Simulation summary

Q: What does LC-ωPBE-D3(BJ)/SMD//B3LYP-D4 give for the aqueous cleavage of the Si-Si bond of Si(SiH3)F2-SiH3 (a cluster model of silicon) by F⁻ (6 further explicit waters, etchant at 1 mol/L, associative path) (remark: this method missed its lab check)?
A: The Gibbs energy of the reactant complex relative to the separated reactants (25 °C) is 10.5 kJ/mol, the Gibbs energy of the first transition state relative to the separated reactants (Si-F forms and Si-O forms, 25 °C) is 47.5 kJ/mol, the Gibbs energy of the first intermediate relative to the separated reactants (adduct, 25 °C) is 18.8 kJ/mol, the Gibbs energy of the second transition state relative to the separated reactants (Si-Si breaks, 25 °C) is 67.5 kJ/mol, the Gibbs energy of the second intermediate relative to the separated reactants (with the bond broken and a new group on the center, 25 °C) is 48.2 kJ/mol and the Gibbs energy of the third transition state relative to the separated reactants (H transfer, 25 °C) is 46.7 kJ/mol.

Task: estimate the ωB97M-V/C-PCM//B3LYP-D4 result for Mo-O bond breaking by HF2⁻(aq) in MoO3 modeled as a MoO2(OH)-OMoO2OH cluster (2 additional explicit water molecules, 1 M etchant, pathway in which the metal first binds the incoming group) (remark: this method missed its lab check; includes the metal's uptake of water; the metal may hold too few waters; forms with a further bridge, which can be much lower, were left out).
Answer: Gibbs energy of the reactant complex relative to the separated reactants (25 °C) -48.0 kJ/mol, Gibbs energy of the first transition state relative to the separated reactants (Mo-F forms, 25 °C) -46.4 kJ/mol, Gibbs energy of the first intermediate relative to the separated reactants (with the bond whole and a new group other than water on the metal, 25 °C) -68.4 kJ/mol, Gibbs energy of the second transition state relative to the separated reactants (Mo-F forms and H transfer, 25 °C) -53.7 kJ/mol, Gibbs energy of the second intermediate relative to the separated reactants (with the bond whole and a new group other than water on the metal, 25 °C) -80.3 kJ/mol and Gibbs energy of the third transition state relative to the separated reactants (H transfer, 25 °C) -54.3 kJ/mol

Task: estimate the PBEsol on HSE06 geometries result for indium-site tin next to a phosphorus vacancy defect in ZB indium monophosphide (charge +1, spin 1/2, about Cs symmetry, nucleus: Sn with 3 P at 2.61 Å, part of the defect, 3.85 Å from the atom with the most spin) (remark: this charge is never the stable one).
Answer: net spin on the atom (in its Voronoi cell) 0.106 electrons

Task: estimate the BEEF-vdW on rescaled rev-vdW-DF2 geometries result for subsurface interstitial B under the Si-terminated PtSi(011) surface (axes b < a < c, 1.3 B atoms/nm², most stable site 2.37 to 4.73 Å deep) (remark: the same calculation in rev-vdW-DF2 missed its lab check on pure metals; a host atom moved far off its site; reference state: metastable, as a structure with a displaced host atom lies lower).
Answer: energy relative to B on the surface 0.72 eV

Task: estimate the LAK on r2SCAN geometries result for a Zn atom (bonded to 4 O; 3.68 Å from the defect) at an O vacancy with one H 3.6 Å away (charge -1; as H on metal; the missing O was bonded to 4 Zn; the metals nearest to the vacant site are Zn at 1.6 Å, In at 1.6 Å, Zn at 1.9 Å, Zn at 3.3 Å and Zn at 3.5 Å) in amorphous phase of In-Ga-Zn-O with 1:3:6 cation stoichiometry (remark: such values missed their lab check; a learned potential made the glass; metals trap two of the electrons, and in HSE06 such forms are almost never as stable as charge +1).
Answer: quadrupole coupling C_Q of ⁶⁷Zn 12.2 MHz

Task: estimate the HSE06 result for oxygen interstitial close to the amorphous Al2O3/amorphous In3GaZn2O8 interface (host a-Al2O3, depth from interface 1: 1.3 Å, bonded neighbors: 2 O at q = +2, 3 Al at q = -2) (remark: one site in one model; includes a wider rearrangement of the stack; the defect moves or rebonds away from this site; not converged with the cell's size; its depth differs with its charge; this method missed its lab check; includes rebonding).
Answer: mass-weighted displacement ΔQ between the charge states (0/-2) 23.0 amu^½ Å

Task: estimate the HISS result for an oxygen vacancy defect in θ-aluminum(III) oxide (C2/m, No. 12) (3-coordinate O site, mean O–Al bond length 1.79 Å, spin-only moments 0 μB (charge 0) and 1 μB (charge -1)).
Answer: mass-weighted displacement ΔQ between the charge states (0/-1) 1.51 amu^½ Å and largest displacement of an atom between the charge states (0/-1) 0.13 Å

Task: estimate the HSE06 result for a Si vacancy defect near the (001) Si/HfO2 interface (0.3 Å into the Si from interface 2, the lower (001) face of Si against HfO2, at a site bonded to 2 O + 2 Si) (remark: one site in one model; one charge is only metastable; includes a wider rearrangement of the stack; this method missed its lab check).
Answer: transition level above valence band of Si (0/-1) 1.31 eV, transition level below conduction band of Si (0/-1) -0.18 eV, transition level above valence band of amorphous HfO2 (0/-1) 4.17 eV and transition level below conduction band of amorphous HfO2 (0/-1) 1.38 eV